First-principles data

Compound, Symmetry, Case, Method, Remark, Result
LuAgO, "P4/nmm, no. 129", -, SevenNet-l3i5 (machine-learned potential), without LO-TO splitting, highest zone-center phonon 486 cm⁻¹
Rh3ZnGa2, "P4/mmm, no. 123", -, DFT-PBEsol, without LO-TO splitting, highest zone-center phonon 251 cm⁻¹
NbW2Au3, "P4/mmm, no. 123", keeping the NbW2Ir3 lattice, PBEsol+SOC, -, density of states within about 0.2 eV of the Fermi level 0.933 states/eV per atom
PbSi5C6, "C222, no. 21", -, DFT-HSE06, -, computed smallest direct gap 2.512 eV
ordered Cs0.5Rb1.5Te, "P-4m2, no. 115", -, HSEsol, -, elastic constant C13 8.73 GPa; elastic constant C33 20.70 GPa; elastic constant C44 4.88 GPa; Poisson's ratio (Hill average) 0.316; longitudinal speed of sound in a polycrystal 2.403 km/s; transverse speed of sound in a polycrystal 1.246 km/s
ScInS2, R-3m, -, WC, -, bulk modulus 58 GPa
TiNb2CN2, P3m1, -, DFT-PBEsol, -, transverse speed of sound in a polycrystal 4.643 km/s; elastic Debye temperature 701.7 K
BaRu2Cd, "R-3m, no. 166", -, DFT-PBEsol, -, formation energy 0.37 eV per atom